Calculated properties

- Ca5(BO3)3F [Cm]: PBE0 magnetic moment 0.0 μB/atom
- NaCu3As2 [C2/m]: r2SCAN+rVV10 magnetic moment 0.0 μB/atom
- FeCo4Ga [C2/m]: r²SCAN magnetic moment 1.6 μB/atom
- Na4IrO4 [I4/m]: r²SCAN magnetic moment 0.0 μB/atom